Computed values

## Cd1 Mg2 S2 Se1 in Cmc2_1, P atom occupying a S lattice site (P_S)
the study of a defect (r²SCAN+rVV10, against HSE06's band edges) results
E_form (mid-gap Fermi level, growth conditions favoring the defect): 1.50 eV

## Sb2 Te3 in R-3m, Sn atom occupying a Sb lattice site (Sn_Sb)
the study of a defect (r²SCAN+rVV10, against HSE06's band edges) results
E_form (mid-gap Fermi level, growth conditions favoring the defect): -0.23 eV
formation energy of the defect on its preferred site (Fermi level at midgap, most favourable chemical potentials): -0.23 eV

## scandium hafnium oxide (Sc4Hf3O12) in P-1, Ga interstitial (Ga_i)
the study of a defect (r²SCAN, against HSE06's band edges) results
E_form (mid-gap Fermi level, growth conditions favoring the defect): 1.36 eV
ΔEf of the interstitial (EF at mid-gap, μ of the pure element): 1.36 eV

## In4 P4 S1 Zn1 in R3m, Cl interstitial (Cl_i)
the study of a defect (r²SCAN, against HSE06's band edges) results
E_form (mid-gap Fermi level, growth conditions favoring the defect): 1.53 eV
ΔEf of the interstitial (EF at mid-gap, μ of the pure element): -0.08 eV

## AgZnInSe3 in Cm, C on Ag's site
the study of a defect (r²SCAN+rVV10, against HSE06's band edges) results
E_form (mid-gap Fermi level, growth conditions favoring the defect): 4.68 eV

## HgGa4P4Se in R3m, Ag on Hg's site
the study of a defect (r²SCAN, against HSE06's band edges) results
E_form (mid-gap Fermi level, growth conditions favoring the defect): 0.34 eV

## ordered GaSb0.75As0.25 in P-43m, Co interstitial (Co_i)
the study of a defect (r²SCAN+rVV10, against HSE06's band edges) results
E_form (mid-gap Fermi level, growth conditions favoring the defect): 1.76 eV
ΔEf of the interstitial (EF at mid-gap, μ of the pure element): 1.60 eV

## PbZrO3 in Pbam, Fe on Zr's site
the study of a defect (r²SCAN, against HSE06's band edges) results
E_form (mid-gap Fermi level, growth conditions favoring the defect): 0.14 eV

## ordered GeSe0.25S0.75 in P-1, Cl atom occupying a Se lattice site (Cl_Se)
the study of a defect (r²SCAN+rVV10, against HSE06's band edges) results
E_form (mid-gap Fermi level, growth conditions favoring the defect): 0.83 eV

## CuAu-type In0.5Ga0.5P, Sn atom occupying a P lattice site (Sn_P)
the study of a defect (r²SCAN, against HSE06's band edges) results
E_form (mid-gap Fermi level, growth conditions favoring the defect): 1.36 eV

## ordered Mg0.25Cd0.75Te in Amm2, Li atom occupying a Mg lattice site (Li_Mg)
the study of a defect (r²SCAN+rVV10, against HSE06's band edges) results
E_form (mid-gap Fermi level, growth conditions favoring the defect): 0.19 eV

## Cu2 S2 Se2 Si1 Zn1 in C2, Mo atom occupying a Cu lattice site (Mo_Cu)
the study of a defect (r²SCAN, against HSE06's band edges) results
E_form (mid-gap Fermi level, growth conditions favoring the defect): 3.73 eV

## Cd5 O1 S4 in I-4m2, Li atom occupying a Cd lattice site (Li_Cd)
the study of a defect (r²SCAN, against HSE06's band edges, with one trapped carrier's self-interaction removed) results
E_form (mid-gap Fermi level, growth conditions favoring the defect): 1.50 eV
formation energy of the defect on its preferred site (Fermi level at midgap, most favourable chemical potentials): 1.50 eV

## ordered Sn0.25Ge0.5Si0.25 in I-42d, Pd interstitial (Pd_i)
the study of a defect (r²SCAN, against HSE06's band edges) results
E_form (mid-gap Fermi level, growth conditions favoring the defect): 1.80 eV
ΔEf of the interstitial (EF at mid-gap, μ of the pure element): 0.78 eV

## Mg3V2O8 in Cmce, Sn on V's site
the study of a defect (r²SCAN, against HSE06's band edges, with one trapped carrier's self-interaction removed) results
E_form (mid-gap Fermi level, growth conditions favoring the defect): 1.70 eV

## wurtzite GaN in P6_3mc, Au atom occupying a Ga lattice site (Au_Ga)
the study of a defect (r²SCAN, against HSE06's band edges) results
E_form (mid-gap Fermi level, growth conditions favoring the defect): 6.39 eV

## CuCdAlS3 in Cm, Mn on Al's site
the study of a defect (r²SCAN, against HSE06's band edges) results
E_form (mid-gap Fermi level, growth conditions favoring the defect): -0.32 eV

## yttrium scandium nitride (YSc2N3) in P-3m1, Li interstitial (Li_i)
the study of a defect (r²SCAN, against HSE06's band edges) results
E_form (mid-gap Fermi level, growth conditions favoring the defect): 1.20 eV
ΔEf of the interstitial (EF at mid-gap, μ of the pure element): 1.20 eV

## Te3SeO8 in P-1, In on Se's site
the study of a defect (r²SCAN+rVV10, against HSE06's band edges) results
E_form (mid-gap Fermi level, growth conditions favoring the defect): 2.36 eV

## Al1 C1 N1 Si1 in P3m1, Mn interstitial (Mn_i)
the study of a defect (r²SCAN, against HSE06's band edges) results
E_form (mid-gap Fermi level, growth conditions favoring the defect): 5.84 eV
ΔEf of the interstitial (EF at mid-gap, μ of the pure element): 5.60 eV

## ordered Hg0.25Zn0.75S in Pmn2_1, Ag atom occupying a Zn lattice site (Ag_Zn)
the study of a defect (r²SCAN, against HSE06's band edges, with one trapped carrier's self-interaction removed) results
E_form (mid-gap Fermi level, growth conditions favoring the defect): 0.38 eV

## bismuth vanadium oxide (Bi4V2O11) in P2_1/c, Ti atom occupying a vanadium lattice site (Ti_V)
the study of a defect (r²SCAN, against HSE06's band edges) results
E_form (mid-gap Fermi level, growth conditions favoring the defect): 0.86 eV

## orthorhombic YF3 in Pnma, Pt on Y's site
the study of a defect (r²SCAN, against HSE06's band edges) results
E_form (mid-gap Fermi level, growth conditions favoring the defect): 1.31 eV

## Zn2SiO4 phase IV, Al atom occupying a Si lattice site (Al_Si)
the study of a defect (r²SCAN, against HSE06's band edges, with one trapped carrier's self-interaction removed) results
E_form (mid-gap Fermi level, growth conditions favoring the defect): 1.61 eV